## Al₄Sb₃As in P4̄3m, cubic, sodium at an interstitial site, ordered phase of the alloy
r²SCAN+rVV10 with HSE06 band edges + a hydrogenic model with r²SCAN's band mass results
remark: a lower state may be missing; spin-orbit coupling matters here, and is left out
ε(1+/0) − E_v: 1.40 eV
E_c − ε(1+/0): 0.02 eV

## MgZnO₂ in Pmc2₁, orthorhombic, platinum incorporated on the magnesium sublattice, ordered phase of the alloy
r²SCAN with HSE06 band edges results
remark: spin-orbit coupling matters here, and is left out; less sure for a partly filled d or f shell; a charge may not be stable; an unsure finite-size correction; the host's gap may be too narrow
ε(3+/2+) − E_v: 0.08 eV
E_c − ε(3+/2+): 3.79 eV

## monoclinic Ga₂O₃, bismuth incorporated on the gallium sublattice, Ga site surrounded by 6 O atoms averaging 2.00 Å away, m_tot(q = +2) = 0 μB, m_tot(q = +1) = 1 μB
HISS results
remark: this method missed its lab check
ε(2+/1+) − E_v: 2.73 eV
E_c − ε(2+/1+): 2.66 eV

## 3C-SiC in F4̄3m, cubic, missing carbon atom, total magnetic moment 1 μB for q = +1 and 0 μB for q = 0
r²SCAN results
remark: this method missed its lab check
ε(1+/0) − E_v: 1.53 eV
E_c − ε(1+/0): 0.20 eV